- LuB3O6 (space group Cc): DD-r²SCANH with spin-orbit coupling smallest vertical gap relative to the band gap Eg, both from DD-r2SCANH 0.29 eV
- hafnium carbodiimide (space group Pbcn): DD-r²SCANH with spin-orbit coupling smallest vertical gap relative to the band gap Eg, both from DD-r2SCANH 0.03 eV
- Hf4Zr6Ir9AuGe2Sb8 (space group Cm): DD-r²SCANH with spin-orbit coupling smallest vertical gap relative to the band gap Eg, both from DD-r2SCANH 0.04 eV
- Li₂Ge₂S₅ (space group Pmm2): DD-r²SCANH with spin-orbit coupling smallest vertical gap relative to the band gap Eg, both from DD-r2SCANH 0.00 eV
- RbK3Hg4Sb4Te10Se2 (space group Pm): DD-r²SCANH with spin-orbit coupling smallest vertical gap relative to the band gap Eg, both from DD-r2SCANH 0.00 eV
- AlTlSe₃ (space group Cc): DD-r²SCANH with spin-orbit coupling smallest vertical gap relative to the band gap Eg, both from DD-r2SCANH 0.11 eV
- Zn₂MgSe₃ (space group Cc): DD-r²SCANH with spin-orbit coupling smallest vertical gap relative to the band gap Eg, both from DD-r2SCANH 0.00 eV
- Re₆Cu₃LiTe₃S₈ (space group R3̄c): DD-r²SCANH with spin-orbit coupling smallest vertical gap relative to the band gap Eg, both from DD-r2SCANH 0.02 eV
- 2H-TaNaS₂: DD-r²SCANH with spin-orbit coupling smallest vertical gap relative to the band gap Eg, both from DD-r2SCANH 0.86 eV
- Be₃CdTe₄ (space group P4̄m2): DD-r²SCANH with spin-orbit coupling smallest vertical gap relative to the band gap Eg, both from DD-r2SCANH 0.02 eV
- calcium cyanamide (space group R3̄m): DD-r²SCANH smallest vertical gap relative to the band gap Eg, both from DD-r2SCANH 0.79 eV
- As₂SeS₂ (space group Pmn2₁): DD-r²SCANH with spin-orbit coupling smallest vertical gap relative to the band gap Eg, both from DD-r2SCANH 0.15 eV
- In₃TbF₆ (space group R3): DD-r²SCANH (remark: 4f levels left out) smallest vertical gap relative to the band gap Eg, both from DD-r2SCANH 0.60 eV
- Cs₄Sr₄As₃O₁₂B (space group R3): DD-r²SCANH with spin-orbit coupling smallest vertical gap relative to the band gap Eg, both from DD-r2SCANH 0.08 eV
- NbTaAl₂Na₄O₁₀ (space group Pm): DD-r²SCANH with spin-orbit coupling smallest vertical gap relative to the band gap Eg, both from DD-r2SCANH 0.00 eV
- MoTi₃Bi₅YO₁₈ (space group P1): DD-r²SCANH with spin-orbit coupling smallest vertical gap relative to the band gap Eg, both from DD-r2SCANH 0.29 eV
- Cs3KRe2N6 (space group C2/m): DD-r²SCANH with spin-orbit coupling smallest vertical gap relative to the band gap Eg, both from DD-r2SCANH 0.07 eV
- zinc cyanamide (space group I4̄2d): DD-r²SCANH with spin-orbit coupling smallest vertical gap relative to the band gap Eg, both from DD-r2SCANH 0.43 eV
- Pb₂Se₅ (space group C2): DD-r²SCANH with spin-orbit coupling smallest vertical gap relative to the band gap Eg, both from DD-r2SCANH 0.14 eV
- Al₁₃Be₅C₄N₁₁ (space group P3m1): DD-r²SCANH smallest vertical gap relative to the band gap Eg, both from DD-r2SCANH 0.89 eV
- Cs₂MnAlC₆N₆ (space group Fm3̄m): DD-r²SCANH with spin-orbit coupling smallest vertical gap relative to the band gap Eg, both from DD-r2SCANH 0.26 eV
- VTaCu₂Ag₂Cs₂Te₈ (space group P2₁): DD-r²SCANH with spin-orbit coupling smallest vertical gap relative to the band gap Eg, both from DD-r2SCANH 0.18 eV
- LiBeSb (space group F-43m): DD-r²SCANH with spin-orbit coupling smallest vertical gap relative to the band gap Eg, both from DD-r2SCANH 1.00 eV
- Al₄GaAs₅ (space group P3m1): DD-r²SCANH with spin-orbit coupling smallest vertical gap relative to the band gap Eg, both from DD-r2SCANH 0.00 eV
- ZnGe₂Se (space group R3m): DD-r²SCANH with spin-orbit coupling smallest vertical gap relative to the band gap Eg, both from DD-r2SCANH 0.25 eV
- In₂TeSe₄ (space group I4/m): DD-r²SCANH with spin-orbit coupling smallest vertical gap relative to the band gap Eg, both from DD-r2SCANH 0.15 eV
- AlSi₂C₂N (space group P3m1): DD-r²SCANH smallest vertical gap relative to the band gap Eg, both from DD-r2SCANH 1.31 eV
- InCsTe₂ (space group I4/mcm): DD-r²SCANH with spin-orbit coupling smallest vertical gap relative to the band gap Eg, both from DD-r2SCANH 0.73 eV
- CuAlSi2As4 (space group I-4): DD-r²SCANH with spin-orbit coupling smallest vertical gap relative to the band gap Eg, both from DD-r2SCANH 0.00 eV
- Ga₂Cd₃As₂Se₂S (space group Imm2): DD-r²SCANH with spin-orbit coupling smallest vertical gap relative to the band gap Eg, both from DD-r2SCANH 0.00 eV
- BiKCl₄ (space group P1̄): DD-r²SCANH with spin-orbit coupling smallest vertical gap relative to the band gap Eg, both from DD-r2SCANH 0.05 eV
- orthorhombic MgSiN2 (space group Pna21): DD-r²SCANH smallest vertical gap relative to the band gap Eg, both from DD-r2SCANH 0.45 eV